Calculated properties

PdPt$_5$GeSi$_5$ (Pm, #6) by MACE-MPA-0 (machine-learned potential) (remark: without LO-TO splitting) => highest optical phonon frequency at Γ 362 cm^-1
NbMoN$_2$ (P$\bar{3}$m1, #164) by PET-OMat-S (machine-learned potential) (remark: without LO-TO splitting) => highest optical phonon frequency at Γ 506 cm^-1